3C-carborundum [F-43m], interstitial Mn, charge state +2, 5 unpaired electrons, free-carrier scattering neglected, defect concentration 1 × 10²⁰ cm⁻³ / PBEsol (partly with r2SCAN force constants) + T-matrix and Boltzmann transport (remark: the same calculation in r2SCAN missed its lab check on dopants that give free carriers; the defect's scattering is probably a little low; leaves out scattering by the defect's spin or reorientation; may not be converged in the phonon mesh) / kL (T = 200 K): 310 W/mK / kL (T = 400 K): 162 W/mK / kL (T = 600 K): 115 W/mK